Al₂NiRhLa [No. 129] | PBEsol | electronic density of states near the Fermi level (within about 0.2 eV): 0.646 states/eV per atom | modulus of rigidity (Hill average): 35.27 GPa | Young's modulus E in the Hill approximation: 95.65 GPa | elastic tensor component C11: 161.5 GPa | elastic tensor component C12: 84.91 GPa | elastic tensor component C13: 86.63 GPa